crystal & system & theory & d(Ge–Ga) at the TS (bond formed) [angstrom] & d(H–Si) at the TS (bond formed) [angstrom] & R(Ge-H) in the transition-state geometry, bond broken [angstrom] & lower bound on the imaginary frequency of the transition state [cm⁻¹] \\
\hline
2×1-reconstructed clean Si(001) & reaction GeH4(g) → GeH3* + H* (dissociative adsorption; GeH3 goes to the Ga atom and H to the Si atom) at the two atoms of one dimer (bare Si and bare Ga), surface cell area 2.36 nm² & r2SCAN+rVV10 & 3.23 & 1.69 & 1.85 & 693 \\